According to r2SCAN, interstitial H at the coincidence interface of Si-terminated CoSi2(111) with bcc Ta(110) (Γ = 1/1.22 atoms/nm², 5:8 interface supercell, twisted by 24.7°, Ta lattice strained 0.5% and -1.5%) (remark: not checked against measurements; an idealized interface, with no sites tried inside the Ta; the conductor would break within itself first) has a ΔE<sub>FS</sub> of an interstitial solute, bulk CoSi<sub>2</sub> site to CoSi<sub>2</sub> fracture surface (negative if bound) of -1.45 eV.

According to r2SCAN, interstitial N at the coincidence interface of Si-terminated CoSi2(111) with N-terminated WC-type TaN(0001) (A = 0.86 nm² per solute, coincidence lattice of 7:12 surface meshes, azimuthal rotation 10.9°, TaN strained by -2.2% and -2.2%) (remark: not checked against measurements; an idealized interface, with no sites tried inside the TaN; a lower structure may exist; the clean interface may be only metastable; the conductor would break within itself first; the fracture surfaces are metastable) has a ΔE<sub>FS</sub> of an interstitial solute, bulk CoSi<sub>2</sub> site to CoSi<sub>2</sub> fracture surface (negative if bound) of -1.20 eV.

At the r2SCAN level, interstitial O at the coincidence interface of Si-terminated CoSi2(111) with β-Si3N4(0001) (one solute atom per 0.49 nm², matched at 4:1 surface cells, rotated by 0°, Si3N4 strained by -1.2% and -1.2%) (remark: not checked against measurements; an idealized interface, with no sites tried inside the Si3N4; the fracture surfaces are metastable; includes a transfer of charge that parted faces wouldn't have) shows a bulk-to-free-surface segregation energy of an interstitial solute, bulk CoSi<sub>2</sub> to Si<sub>3</sub>N<sub>4</sub> fracture surface (negative ⇒ segregation favoured) of 0.01 eV.

According to r2SCAN, an interstitial B atom at the Ru(0001)/CoSi<sub>2</sub>(111) coincidence interface with Si termination on the CoSi<sub>2</sub> side (Γ = 1/0.86 atoms/nm², 7:13 interface supercell, twisted by 5.2°, Ru lattice strained 2% and 2%) (remark: not checked against measurements; an idealized interface, with no sites tried inside the Ru; the conductor would break within itself first) has a ΔE<sub>FS</sub> of an interstitial solute, bulk CoSi<sub>2</sub> site to CoSi<sub>2</sub> fracture surface (negative if bound) of -1.98 eV.

According to r2SCAN, an interstitial O atom at the Ti(0001)/CoSi<sub>2</sub>(111) coincidence interface with Si termination on the CoSi<sub>2</sub> side (Γ = 1/0.86 atoms/nm², 7:12 interface supercell, twisted by 10.9°, Ti lattice strained -2.2% and -2.2%) (remark: not checked against measurements; an idealized interface, with no sites tried inside the Ti; the partner has distorted; the fracture surfaces are metastable; the host has moments that may be an artifact; the interface was relaxed in a higher electronic state; the conductor would break within itself first) has a free-surface segregation energy from an interstitial site in bulk CoSi2 (negative if bound) (solute on the Ti fracture surface) of -5.01 eV.